Calculated properties

Crystal, Symmetry, Case, Functional, Remark, Result
Ga4Pd3PtSr2, "P-4m2, tetragonal", "silicon atom occupying a gallium lattice site (site 1 of 3), on 1 of 16 sublattice sites", HSE06, -, density of states within about 0.4 eV of the Fermi energy 0.402 states/eV per atom
AuInBi, P3m1, "Sn substituting for In (site 1 of 3), 1 in 12", MS-PBEl, -, density of states within about 0.4 eV of the Fermi energy 0.383 states/eV per atom
ordered LaPtSi0.5Ge1.5, "Amm2, orthorhombic", -, BEEF-vdW, -, density of states within about 0.4 eV of the Fermi energy 0.413 states/eV per atom
Zr2Cu2Ga3, P21/m, "neutral Zr interstitial, 28-atom cell", r2SCAN, -, density of states within about 0.4 eV of the Fermi energy 0.379 states/eV per atom
O8Ti3W, "C2, monoclinic", -, PBEsol, -, density of states within about 0.4 eV of the Fermi energy 0.609 states/eV per atom; DOS spin polarization near E_F 28.22 %; maximum atom-resolved spin moment 0.257 μB
Co8NbTa2Ti, "Pmm2, orthorhombic", -, r²SCAN+rVV10, -, density of states within about 0.4 eV of the Fermi energy 1.075 states/eV per atom; DOS spin polarization near E_F 1.08 %; maximum atom-resolved spin moment 1.560 μB
Al9Cu2Ir, "P4/mmm, tetragonal", "neutral aluminum vacancy (site 1 of 4), supercell size: 48 atoms", PBEsol, -, density of states within about 0.4 eV of the Fermi energy 0.338 states/eV per atom
Al3Ti4, "Cmmm, orthorhombic", -, HSE12s, -, density of states within about 0.4 eV of the Fermi energy 0.468 states/eV per atom
Zr2Co3Al, P63/mmc, "Pt substituting for Co, 5.56% Pt", TM, "doubtful: the average over energy may be far from the value at the Fermi level itself, and can even change the other way", density of states within about 0.4 eV of the Fermi energy 0.924 states/eV per atom
ordered W0.6Mo0.4Si2, "I4/mmm, tetragonal", -, optB88-vdW, -, density of states within about 0.4 eV of the Fermi energy 0.126 states/eV per atom
Co2GaOs2, "Cm, monoclinic", -, WC, -, density of states within about 0.4 eV of the Fermi energy 1.101 states/eV per atom
Fe3MnNi3Pt, "Imm2, orthorhombic", -, HSE06, doubtful: the cell isn't fully relaxed, density of states within about 0.4 eV of the Fermi energy 0.293 states/eV per atom; DOS spin polarization near E_F -23.36 %; maximum atom-resolved spin moment 4.092 μB
ordered Pt3Ge1.5Si0.5, "C2/m, monoclinic", "gold atom occupying a platinum lattice site (next to 3 Ge, 5 Pt and 2 Si), on 1 of 18 sublattice sites", LDA, -, density of states within about 0.4 eV of the Fermi energy 0.349 states/eV per atom
D019 InTi3, "P63/mmc, hexagonal", "bismuth atom occupying an indium lattice site, on 1 of 6 sublattice sites", r2SCAN, -, density of states within about 0.4 eV of the Fermi energy 1.081 states/eV per atom
bilayer nickelate La326, -, "fluorine atom occupying an oxygen lattice site (4-fold site), on 1 of 18 sublattice sites", PBEsol, -, density of states within about 0.4 eV of the Fermi energy 0.268 states/eV per atom; DOS spin polarization near E_F -20.95 %; M_tot per cell 1.908 μB; maximum atom-resolved spin moment 0.298 μB
Pt2Cu4Al9, R3, -, r²SCAN+SOC, -, density of states within about 0.4 eV of the Fermi energy 0.219 states/eV per atom
CuHf3, "P4/mmm, tetragonal", "nickel atom occupying a copper lattice site, on 1 of 8 sublattice sites", PBEsol, -, density of states within about 0.4 eV of the Fermi energy 0.866 states/eV per atom
As2BaLaPd2, "P-3m1, trigonal", "neutral oxygen interstitial, supercell size: 24 atoms", PBEsol, -, density of states within about 0.4 eV of the Fermi energy 0.333 states/eV per atom
Zr2V3Ir, R-3m, -, HSEsol, -, density of states within about 0.4 eV of the Fermi energy 0.443 states/eV per atom
Mg2NiPd, "P4/mmm, tetragonal", "tin atom occupying a magnesium lattice site, on 1 of 16 sublattice sites", r²SCAN+SOC, -, density of states within about 0.4 eV of the Fermi energy 0.381 states/eV per atom
Pd5SeZn, "P4/mmm, tetragonal", -, HISS, -, density of states within about 0.4 eV of the Fermi energy 0.206 states/eV per atom
Co2NiPt, "I4/mmm, tetragonal", "neutral platinum vacancy, supercell size: 36 atoms", r2SCAN, -, density of states within about 0.4 eV of the Fermi energy 0.842 states/eV per atom; DOS spin polarization near E_F -66.35 %; M_tot per cell 45.45 μB; maximum atom-resolved spin moment 2.125 μB
Ta2NbWCo8, P3m1, "neutral C interstitial, 36-atom cell", PBEsol, -, density of states within about 0.4 eV of the Fermi energy 1.311 states/eV per atom; M_tot per cell 0.001 μB; maximum atom-resolved spin moment 0.000 μB
Sb3Zr5, "P63/mcm, hexagonal", "neutral antisite antimony on the zirconium sublattice (8-fold site), supercell size: 48 atoms", HSEsol, -, density of states within about 0.4 eV of the Fermi energy 0.656 states/eV per atom